First-principles data

When ordered Ge0.75Si0.25O2 (space group Cmmm) (+0.5% biaxial strain in the (001) plane) is calculated with PET-OMAD-S (machine-learned potential), the ΔE vs. the undeformed cell is 0.547 meV atom⁻¹ and the ⟨σ∥⟩ (tension positive) is 1.882 GPa.
When Ti2NiFeO6 (space group R3) (+2% biaxial strain in the (0001) plane, other dimensions held) is calculated with SevenNet-0 (machine-learned potential), the ΔE vs. the undeformed cell is 8.990 meV atom⁻¹ and the ⟨σ∥⟩ (tension positive) is 6.698 GPa.
We ran SevenNet-l3i5+D3(BJ) (machine-learned potential) on Sn2HfSiO8 (space group Cmm2) (-2.25% uniaxial strain along [010]) and found that its ΔE vs. the undeformed cell is 8.263 meV atom⁻¹ and its tension-positive uniaxial stress is -10.74 GPa.
We ran r²SCAN on zinc-blende aluminum arsenide (space group F-43m) (+2.25% shear strain between [110] and [001]) and found that its ΔE vs. the undeformed cell is 2.121 meV atom⁻¹ and its τ_shear is 1.320 GPa.
When SnTiBa2O6 (space group Amm2) (+2.4% uniaxial strain along [001], other dimensions held) is calculated with PET-MAD-S 1.6 (machine-learned potential), the ΔE vs. the undeformed cell is 5.359 meV atom⁻¹ and the tension-positive uniaxial stress is 5.122 GPa.
When ordered In0.5Al0.5Sb (space group R3m) (+4.5% shear strain between [11-20] and [0001]) is calculated with PBE+D3, the ΔE vs. the undeformed cell is 4.515 meV atom⁻¹ and the τ_shear is 0.983 GPa.
We ran PBE on an ultrathin sheet of ScTeCl (+3% biaxial strain in its plane) and found that its ΔE vs. the undeformed cell is 10.97 meV atom⁻¹ and its average in-plane stress (tensile positive) is 1.285 N/m.
When ordered Hf0.25Zr0.75O2 (space group C222) (+1.5% biaxial strain in the (001) plane) is calculated with PBE, the ΔE vs. the undeformed cell is 3.459 meV atom⁻¹ and the ⟨σ∥⟩ (tension positive) is 2.549 GPa.
When an ultrathin sheet of MoSSe (+3% biaxial strain in its plane) is calculated with PBEsol, the ΔE vs. the undeformed cell is 24.03 meV atom⁻¹ and the average in-plane stress (tensile positive) is 4.217 N/m.
When RuAu4 (space group R-3m) (-0.75% biaxial strain in the (0001) plane) is calculated with SevenNet-0 (machine-learned potential), the ΔE vs. the undeformed cell is 1.438 meV atom⁻¹ and the ⟨σ∥⟩ (tension positive) is -1.874 GPa.
We ran PBE+U on ZnLi2OSe (space group P4/mmm) (+2.4% uniaxial strain along [100], other dimensions held) and found that its ΔE vs. the undeformed cell is 2.682 meV atom⁻¹ and its tension-positive uniaxial stress is 2.681 GPa.
We ran SevenNet-l3i5 (machine-learned potential) on NbCuO3 (space group R-3c) (-3% uniaxial strain along [11-20], other dimensions held) and found that its ΔE vs. the undeformed cell is 9.985 meV atom⁻¹ and its tension-positive uniaxial stress is -9.489 GPa.
We ran MACE-MPA-0 (machine-learned potential) on Ti2W2Cu (space group Cm) (+2% uniaxial strain along [010], other dimensions held) and found that its ΔE vs. the undeformed cell is 4.081 meV atom⁻¹ and its tension-positive uniaxial stress is 4.187 GPa.
We ran PBE+D3(BJ) on ZnCd2Cl6 (space group P-3m1) (+3% uniaxial strain along [11-20]) and found that its ΔE vs. the undeformed cell is 2.139 meV atom⁻¹ and its tension-positive uniaxial stress is 0.979 GPa.
When an ultrathin sheet of GeSe (germanium monoselenide) (+0.75% biaxial strain in its plane) is calculated with PET-OMat-S (machine-learned potential), the ΔE vs. the undeformed cell is 0.721 meV atom⁻¹ and the average in-plane stress (tensile positive) is 0.348 N/m.
When ordered NbAs0.5P0.5 (space group Imm2) (-0.5% biaxial strain in the (001) plane) is calculated with PBE, the ΔE vs. the undeformed cell is 0.963 meV atom⁻¹ and the ⟨σ∥⟩ (tension positive) is -1.676 GPa.